DFT results

scalar-relativistic CCSD(T) run on Cr + Ag system (two neutral atoms in free space), lowest state found, impact parameter b = 0, vs. Ecm (remark: not checked against measurements) finished: apsis of the collision at 10 eV = 1.592 Å, apsis of the collision at 30 eV = 1.342 Å, apsis of the collision at 100 eV = 1.055 Å, apsis of the collision at 300 eV = 0.819 Å, apsis of the collision at 1000 eV = 0.603 Å, apsis of the collision at 3000 eV = 0.4215 Å
scalar-relativistic LDA run on C + Ru system (two neutral atoms in free space), lowest state found, impact parameter b = 0, vs. Ecm (remark: not checked against measurements) finished: apsis of the collision at 1000 eV = 0.4021 Å, apsis of the collision at 3000 eV = 0.2595 Å
scalar-relativistic LDA run on Y + Lu system (two neutral atoms in free space), lowest state found, impact parameter b = 0, vs. Ecm (remark: not checked against measurements) finished: apsis of the collision at 1 eV = 2.016 Å, apsis of the collision at 3 eV = 1.893 Å, apsis of the collision at 10 eV = 1.684 Å, apsis of the collision at 30 eV = 1.443 Å, apsis of the collision at 100 eV = 1.168 Å, apsis of the collision at 300 eV = 0.928 Å
scalar-relativistic LDA run on an isolated pair of neutral K and Lu atoms, lowest electronic state found, head-on collision, by centre-of-mass energy (remark: not checked against measurements) finished: apsis of the collision at 1 eV = 2.352 Å, apsis of the collision at 3 eV = 2.043 Å, apsis of the collision at 10 eV = 1.694 Å, apsis of the collision at 30 eV = 1.388 Å, apsis of the collision at 100 eV = 1.074 Å, apsis of the collision at 300 eV = 0.828 Å
scalar-relativistic Hartree-Fock run on an isolated pair of neutral Ru and Sb atoms, lowest electronic state found, head-on collision, by centre-of-mass energy (remark: not checked against measurements) finished: apsis of the collision at 3000 eV = 0.512 Å
scalar-relativistic r2SCAN run on Cs + Au system (two neutral atoms in free space), lowest state found, impact parameter b = 0, vs. Ecm (remark: not checked against measurements) finished: apsis of the collision at 1000 eV = 0.780 Å, apsis of the collision at 3000 eV = 0.573 Å
scalar-relativistic Hartree-Fock run on Ru + Te system (two neutral atoms in free space), lowest state found, impact parameter b = 0, vs. Ecm (remark: not checked against measurements) finished: apsis of the collision at 1 eV = 2.134 Å, apsis of the collision at 3 eV = 1.999 Å, apsis of the collision at 10 eV = 1.775 Å, apsis of the collision at 30 eV = 1.527 Å, apsis of the collision at 100 eV = 1.239 Å, apsis of the collision at 300 eV = 0.973 Å
scalar-relativistic LDA run on an isolated pair of neutral Ne and K atoms, lowest electronic state found, head-on collision, by centre-of-mass energy (remark: not checked against measurements) finished: apsis of the collision at 1 eV = 1.953 Å, apsis of the collision at 3 eV = 1.713 Å, apsis of the collision at 10 eV = 1.429 Å, apsis of the collision at 30 eV = 1.133 Å, apsis of the collision at 100 eV = 0.806 Å, apsis of the collision at 300 eV = 0.591 Å
scalar-relativistic PBE0 run on Ca + Hg system (two neutral atoms in free space), lowest state found, impact parameter b = 0, vs. Ecm (remark: not checked against measurements) finished: apsis of the collision at 1000 eV = 0.638 Å, apsis of the collision at 3000 eV = 0.4497 Å
scalar-relativistic r2SCAN run on Ga + Bi system (two neutral atoms in free space), lowest state found, impact parameter b = 0, vs. Ecm (remark: not checked against measurements) finished: apsis of the collision at 300 eV = 0.931 Å, apsis of the collision at 1000 eV = 0.690 Å, apsis of the collision at 3000 eV = 0.506 Å
scalar-relativistic MP2 run on an isolated pair of neutral P and Ti atoms, lowest electronic state found, head-on collision, by centre-of-mass energy (remark: not checked against measurements) finished: apsis of the collision at 10 eV = 1.409 Å, apsis of the collision at 30 eV = 1.177 Å, apsis of the collision at 100 eV = 0.925 Å, apsis of the collision at 300 eV = 0.688 Å, apsis of the collision at 1000 eV = 0.4469 Å, apsis of the collision at 3000 eV = 0.2919 Å
scalar-relativistic ωB97M-V run on P + Cr system (two neutral atoms in free space), lowest state found, impact parameter b = 0, vs. Ecm (remark: not checked against measurements) finished: apsis of the collision at 1 eV = 1.661 Å, apsis of the collision at 3 eV = 1.567 Å, apsis of the collision at 10 eV = 1.387 Å, apsis of the collision at 30 eV = 1.162 Å, apsis of the collision at 100 eV = 0.908 Å, apsis of the collision at 300 eV = 0.687 Å
scalar-relativistic MP2 run on Ni + Zr system (two neutral atoms in free space), lowest state found, impact parameter b = 0, vs. Ecm (remark: not checked against measurements) finished: apsis of the collision at 300 eV = 0.799 Å, apsis of the collision at 1000 eV = 0.600 Å, apsis of the collision at 3000 eV = 0.4187 Å
scalar-relativistic PBE0 run on an isolated pair of neutral B and C atoms, lowest electronic state found, head-on collision, by centre-of-mass energy (remark: not checked against measurements) finished: apsis of the collision at 1000 eV = 0.1767 Å, apsis of the collision at 3000 eV = 0.0878 Å
scalar-relativistic Hartree-Fock run on an isolated pair of neutral Cs atoms, lowest electronic state found, head-on collision, by centre-of-mass energy (remark: not checked against measurements) finished: apsis of the collision at 1000 eV = 0.762 Å, apsis of the collision at 3000 eV = 0.541 Å
scalar-relativistic LDA run on Na + Ta system (two neutral atoms in free space), lowest state found, impact parameter b = 0, vs. Ecm (remark: not checked against measurements; lacks spin-orbit coupling, which matters here) finished: apsis of the collision at 1 eV = 2.047 Å, apsis of the collision at 3 eV = 1.827 Å, apsis of the collision at 10 eV = 1.524 Å, apsis of the collision at 30 eV = 1.263 Å, apsis of the collision at 100 eV = 0.974 Å
scalar-relativistic ωB97M-V run on an isolated pair of neutral Ne and Sb atoms, lowest electronic state found, head-on collision, by centre-of-mass energy (remark: not checked against measurements) finished: apsis of the collision at 1000 eV = 0.500 Å, apsis of the collision at 3000 eV = 0.3309 Å
scalar-relativistic MP2 run on B + Lu system (two neutral atoms in free space), lowest state found, impact parameter b = 0, vs. Ecm (remark: not checked against measurements) finished: apsis of the collision at 1000 eV = 0.410 Å, apsis of the collision at 3000 eV = 0.2672 Å
scalar-relativistic CCSD(T) run on an isolated pair of neutral F and Se atoms, lowest electronic state found, head-on collision, by centre-of-mass energy (remark: not checked against measurements) finished: apsis of the collision at 1000 eV = 0.4245 Å, apsis of the collision at 3000 eV = 0.2773 Å
scalar-relativistic MP2 run on Pd + Re system (two neutral atoms in free space), lowest state found, impact parameter b = 0, vs. Ecm (remark: not checked against measurements; lacks spin-orbit coupling, which matters here) finished: apsis of the collision at 30 eV = 1.427 Å, apsis of the collision at 100 eV = 1.184 Å
scalar-relativistic LDA run on Se + Re system (two neutral atoms in free space), lowest state found, impact parameter b = 0, vs. Ecm (remark: not checked against measurements; lacks spin-orbit coupling, which matters here) finished: apsis of the collision at 1 eV = 1.725 Å, apsis of the collision at 3 eV = 1.675 Å, apsis of the collision at 10 eV = 1.557 Å, apsis of the collision at 30 eV = 1.385 Å, apsis of the collision at 100 eV = 1.142 Å, apsis of the collision at 300 eV = 0.909 Å
scalar-relativistic PBE0 run on H + K system (two neutral atoms in free space), lowest state found, impact parameter b = 0, vs. Ecm (remark: not checked against measurements) finished: apsis of the collision at 1 eV = 1.418 Å, apsis of the collision at 3 eV = 1.253 Å, apsis of the collision at 10 eV = 0.956 Å, apsis of the collision at 30 eV = 0.674 Å, apsis of the collision at 100 eV = 0.4428 Å, apsis of the collision at 300 eV = 0.2658 Å
scalar-relativistic PBE0 run on Al + Nb system (two neutral atoms in free space), lowest state found, impact parameter b = 0, vs. Ecm (remark: not checked against measurements) finished: apsis of the collision at 1000 eV = 0.510 Å, apsis of the collision at 3000 eV = 0.3366 Å
scalar-relativistic MP2 run on Br + Y system (two neutral atoms in free space), lowest state found, impact parameter b = 0, vs. Ecm (remark: not checked against measurements; less sure, as one determinant describes the pair poorly) finished: apsis of the collision at 100 eV = 1.152 Å